Calculated properties

Within r2SCAN on HSE06 geometries, N on O's site next to interstitial Cu in monoclinic HfO2 (P21/c) (charge -1, spin 1/2, on the O site with 4 Hf at a mean 2.20 Å, about C1 symmetry, nucleus: Cu with 3 O at 1.97 to 2.24 Å, 1 N at 2.11 Å and 6 Hf at 2.63 to 2.82 Å, part of the defect and with the most spin) (remark: not checked against measurements; this charge is never the stable one) is found to have a ⁶³Cu quadrupole coupling constant C$_Q$ of -11.2 MHz.

Within HSE06, Cu on Y's site in cubic Y2O3 (Ia-3) (charge +1, spin 1/2, on the Y site with 6 O at a mean 2.28 Å, about C1 symmetry, nucleus: Cu with 4 O at 1.86 to 1.91 Å, part of the defect, 3.23 Å from the atom with the most spin) (remark: not checked against measurements) is found to have a ⁶³Cu quadrupole coupling constant C$_Q$ of 102 MHz and a η$_Q$ of 0.34.